monoclinic Nb2O5 (P21/m) by r²SCAN+rVV10 → E_exf per unit area 39.9 meV/Å^2, exfoliation energy E_exf 72 meV atom⁻¹, ionisation energy I of the free-standing layer 9.68 eV, single-layer electron affinity 6.35 eV
Ni2RhTe3 (P21/m) by r²SCAN+rVV10 → E_exf per unit area 27.6 meV/Å^2, exfoliation energy E_exf 89 meV atom⁻¹, density of states D(EF) of the free-standing layer 0.58 per eV per atom, monolayer WF 4.55 eV, overall nucleus-to-nucleus thickness of the 2D sheet 3.70 Å
monoclinic Y6CN2 (C2/m) by r²SCAN+rVV10 → E_exf per unit area 129.8 meV/Å^2, exfoliation energy E_exf 471 meV atom⁻¹, density of states D(EF) of the free-standing layer 0.63 per eV per atom, monolayer WF 3.82 eV, net moment μ_net of the free-standing layer 2.32 μB per formula unit
monoclinic Mg2P2Se6 (C2/m) by r²SCAN+rVV10 → E_exf per unit area 15.0 meV/Å^2, exfoliation energy E_exf 53 meV atom⁻¹, exfoliation energy from a more stable stacking 15.3 meV/Å^2, ionisation energy I of the free-standing layer 6.25 eV, single-layer electron affinity 3.79 eV
monoclinic NaAsBr4 (C2/c) by r²SCAN+rVV10 → E_exf per unit area 12.6 meV/Å^2, exfoliation energy E_exf 48 meV atom⁻¹, ionisation energy I of the free-standing layer 7.09 eV, single-layer electron affinity 3.90 eV
orthorhombic SiTe (Cmc21) by r²SCAN+rVV10 → E_exf per unit area 19.1 meV/Å^2, exfoliation energy E_exf 74 meV atom⁻¹, ionisation energy I of the free-standing layer 4.64 eV, single-layer electron affinity 3.90 eV
C7H9CuMo3N5O10 (P21/m) by r²SCAN+rVV10 → E_exf per unit area 30.8 meV/Å^2, exfoliation energy E_exf 29 meV atom⁻¹, ionisation energy I of the free-standing layer 6.09 eV, single-layer electron affinity 4.57 eV
monoclinic Na2Pb2O3 (C2/m) by r²SCAN+rVV10 → E_exf per unit area 18.4 meV/Å^2, exfoliation energy E_exf 49 meV atom⁻¹, exfoliation energy from a more stable stacking 20.7 meV/Å^2
monoclinic BiCmI6 (C2) by r²SCAN+rVV10 → E_exf per unit area 11.1 meV/Å^2, exfoliation energy E_exf 69 meV atom⁻¹, exfoliation energy from a more stable stacking 11.4 meV/Å^2
monoclinic TiSbS4 (P2/m) by r²SCAN+rVV10 → E_exf per unit area 17.7 meV/Å^2, exfoliation energy E_exf 66 meV atom⁻¹, density of states D(EF) of the free-standing layer 0.40 per eV per atom, monolayer WF 5.93 eV, overall nucleus-to-nucleus thickness of the 2D sheet 2.90 Å
orthorhombic InOAt (Pmmn) by r²SCAN+rVV10 → E_exf per unit area 18.2 meV/Å^2, exfoliation energy E_exf 48 meV atom⁻¹, ionisation energy I of the free-standing layer 5.22 eV
KHgCoCl6 (C2) by r²SCAN+U+rVV10 → E_exf per unit area 11.3 meV/Å^2, exfoliation energy E_exf 43 meV atom⁻¹, electrostatic potential step across the monolayer 0.36 eV
trigonal ZrTe2 (P-3m1) by r²SCAN+rVV10 → E_exf per unit area 21.0 meV/Å^2, exfoliation energy E_exf 97 meV atom⁻¹, density of states D(EF) of the free-standing layer 0.21 per eV per atom, band overlap energy of an isolated layer 0.18 eV, monolayer WF 4.97 eV
Ag3PuBr8 (R-3m) by r²SCAN+rVV10 → E_exf per unit area 13.4 meV/Å^2, exfoliation energy E_exf 62 meV atom⁻¹, density of states D(EF) of the free-standing layer 0.52 per eV per atom, monolayer WF 6.60 eV
monoclinic Sr6NiRh (C2/m) by r²SCAN+rVV10 → E_exf per unit area 42.6 meV/Å^2, exfoliation energy E_exf 272 meV atom⁻¹, density of states D(EF) of the free-standing layer 0.39 per eV per atom, monolayer WF 2.48 eV, overall nucleus-to-nucleus thickness of the 2D sheet 3.91 Å
monoclinic CaHPO4·2H2O (Cc) by r²SCAN+rVV10 → E_exf per unit area 40.5 meV/Å^2, exfoliation energy E_exf 49 meV atom⁻¹, exfoliation energy of the unrelaxed monolayer 63.0 meV/Å^2, ionisation energy I of the free-standing layer 6.51 eV